formula, space group, theory, result
CrRhPt2, #123, r²SCAN+SOC, orbital contribution to the Rh magnetic moment with spins oriented along the c axis 0.036 μB; orbital contribution to the Pt magnetic moment with spins oriented along the c axis 0.069 μB; orbital magnetic moment of rhodium with spins along [110] 0.018 μB
VPdPt, #63, r²SCAN+SOC, orbital moment of V with magnetisation in the [0.24 −0.02 1] direction 0.028 μB; orbital moment of V with magnetisation in the [0.59 1 0.15] direction 0.023 μB
MnPd2Pt9, #123, r²SCAN+SOC, orbital contribution to the Mn magnetic moment with spins oriented along the c axis 0.029 μB; orbital magnetic moment of manganese with spins along [110] 0.035 μB; orbital magnetic moment of palladium with spins along [110] -0.001 μB
RaSrMn2O6, P63/mmc, r²SCAN+SOC, orbital moment of Mn for a-axis magnetisation -0.012 μB